Simulation summary

Within r²SCAN with semicore states, a Zn atom (bonded to 4 O at 1.88 to 2.13 Å) in a-InGaZnO$_{4}$ at a low density of 4.75 g/cm³ (quenched, defect-free, sample ID 4) (remark: such values missed their lab check; a learned potential made the glass; the sign means little, as η is near 1) is found to have a ⁶⁷Zn NQCC (C_Q) of 25.9 MHz.
A Zr-on-Al substitution ($\mathrm{Zr_{Al}}$) in wurtzite aluminium nitride (in the q = +1 charge state) was studied in HSE06 (partly with r²SCAN force constants) + T-matrix (remark: not checked against measurements; the defect's scattering is probably a little low; a weak resonance can come from the cell's size), where its resonant frequency of phonon–defect scattering equals 4.0 THz.
Within DD-PBE0, O-site N in amorphous In-Ga mixed oxide ([In]:[Ga] = 1:2) (O site originally coordinated by three Ga (1.93, 1.95, 1.97 Å) and one In (2.15 Å), E$_{F}$ at the CBM, referenced to ½N$_{2}$ and ½O$_{2}$) (remark: a learned potential made the glass; not checked against measurements, and a related check on crystals missed; one site in one model; may include the glass's own relaxation; includes a lasting rearrangement of the glass) is found to have an E$_{f}$ (q = +1) of 5.97 eV.
Within HSE06+rVV10 on r²SCAN+rVV10 geometries, Pb single atom on pristine InSe monolayer, free-standing (remark: the same calculation in r2SCAN+rVV10 missed its lab check) is found to have an E$_{b}$ at the lowest-energy site, relative to the free atom (positive = bound) of 1.25 eV and a relative energy of the permeation transition state (reference: isolated atom) of 0.25 eV.
Within PBEsol on r²SCAN geometries, Si dissolved in Nb (columbium) in Im$\bar{3}$m (remark: the same calculation in r2SCAN missed its lab check on differences between solutes) is found to have an equilibrium activation energy for diffusion by the vacancy mechanism, relative to its most stable site of 3.30 eV.
gaseous ZrCpMe (name: (cyclopentadienyl)(methyl)zirconium) was studied in r²SCAN-D4//ωB97X-D3(BJ) (remark: not checked against measurements), where its first vertical ionization energy equals 6.02 eV, its adiabatic ionization energy (AIE) equals 5.77 eV and its VEA equals 0.53 eV.
Within PBE0-D3(BJ)//ωB97X-D3(BJ), the gas-phase EI fragmentation pathway TiF$_{4}$ + e⁻ → TiF$_{3}$ + F⁺ + 2e⁻ (remark: not checked against measurements) is found to have a thermochemical reaction threshold ΔE(0 K) of 23.02 eV.
the reaction 1/2 [RhCl(PF3)2]2(g) + 1/2 H2(g) → Rh(s) + 2 PF3(g) + HCl(g) was studied in r²SCAN+rVV10//rev-vdW-DF2 (remark: this method missed its lab check, putting depositions too far uphill), where its reaction energy without zero-point or thermal corrections equals 1.63 eV, its Δ$_{r}$G at 200 °C, p$_{i}$ = 1 bar for every gas equals -0.05 eV, its Δ$_{r}$G at 300 °C, p$_{i}$ = 1 bar for every gas equals -0.37 eV and its Δ$_{r}$G at 400 °C, p$_{i}$ = 1 bar for every gas equals -0.68 eV.
monoclinic (P21/c) ZrO2 with Ni on 6.25% of the cation sites and compensating vacancies on 3.12% of the O sites (stress-free, one quasi-random Zr30Ni2O62 cell) was studied in r²SCAN+rVV10, where its mean static dielectric constant at fixed strain equals 18.8, its lowest eigenvalue of the clamped static dielectric tensor equals 15.8, its intermediate principal static dielectric constant at constant strain equals 19.8 and its greatest principal value of the static relative permittivity tensor at zero strain change equals 21.0.
Tricarbonyl(trimethylenemethane)ruthenium adsorbed on a full inhibitor layer of butyl(dimethylamino)dimethylsilane (bound by SiMe2(nBu)(NMe2) + H* → SiC6H15* + C2H7N; 0.7 per nm²) on methyl-terminated amorphous SiO$_{2}$ with residual OH (2.8 Si-CH$_{3}$ and 1.4 OH per nm²), a model of SiOCH (supercell area of 1.45 nm²) was studied in r²SCAN+rVV10 (remark: one patch of a glass that a learned potential made; the slab may have a lower form), where its nearest-neighbour distance from the molecule's O to surface Si equals 3.32 Å, its Ru height of the precursor above the pristine layer's top heavy atom equals -0.4 Å and its sum of the Bader net atomic charges over the adsorbed molecule equals -0.02 e.
Within PBE0-D3(BJ)//ωB97X-D3(BJ), gaseous P(CF3) (name: (trifluoromethyl)phosphorus) (remark: the singlet is spin-contaminated, so the true gap is probably about twice this) is found to have a ΔE$_{elec}$(singlet − triplet) of 0.34 eV.
AlHBr$_{2}$(ads) → AlHBr(ads) + Br(ads) on the W(110) surface was studied in harmonic transition-state theory on rev-vdW-DF2 (remark: this method missed its lab check on barriers; the saddle is mainly another motion than the bond's breaking), where its log₁₀ of the forward rate constant k$_{f}$ (s⁻¹) at 200 °C equals 11.7, its log₁₀ of the forward rate constant k$_{f}$ (s⁻¹) at 300 °C equals 11.8, its log₁₀ of the forward rate constant k$_{f}$ (s⁻¹) at 400 °C equals 11.8, its log10 of the site-normalized backward rate constant in s⁻¹ at unit coverages, 300 °C equals 6.3 and its log10 of the fraction of gas-phase collisions with the surface that lead to reaction at 300 °C equals 0.0.
Aniline adsorbed on GaN(0001) fully covered by OH and H$_{2}$O in a 3:1 ratio, one per top Ga site (A = 1.05 nm², P = 10 Pa) was studied in transition-state theory on r²SCAN+rVV10 (remark: not checked against measurements; the polar slab has an unscreened field; the slab has a lower form), where its log10 θ$_{eq}$ of the intact molecule at 250 °C, neglecting reactions equals -6.9.
Within r2SCAN meta-GGA, O trapped at a vacancy of Mo in Mo3Al in Pm-3n (remark: not checked against measurements) is found to have a log10 of the vacancy-to-host-atom ratio at which half of the oxygen is trapped at 100 °C of -30.5, a log10 of the vacancy-to-host-atom ratio at which half of the oxygen is trapped at 400 °C of -17.1 and a log10 of the vacancy-to-host-atom ratio at which half of the oxygen is trapped at 800 °C of -10.9.
the aqueous cleavage of the Si-O bond of Si(OH)F2-OSiH3 (a cluster model of SiO2) by HF with H3PO4 (3 further explicit waters, etchant at 1 mol/L, its parts already together, associative path) was studied in ωB97M-V/SMD//B3LYP-D4 (remark: this method missed its lab check), where its largest free energy barrier at 25 °C measured from the reactants or any preceding minimum equals 46.0 kJ/mol and its log10 of the Eyring rate constant per bond (s⁻¹) at 25 °C and 1 M preassociated etchant equals 4.7.
a single gas-phase pair of neutral Sc and Sn atoms (most stable electronic state found, E = 0 for the dissociated atoms) was studied in scalar-relativistic Hartree-Fock (remark: not checked against measurements), where its pair interaction energy at an interatomic distance of 0.25 Å equals 10785.7 eV, its pair interaction energy at an interatomic distance of 0.3 Å equals 7044.5 eV, its pair interaction energy at an interatomic distance of 0.35 Å equals 4748.5 eV, its pair interaction energy at an interatomic distance of 0.4 Å equals 3333.7 eV, its pair interaction energy at an interatomic distance of 0.45 Å equals 2419.4 eV and its pair interaction energy at an interatomic distance of 0.5 Å equals 1808.8 eV.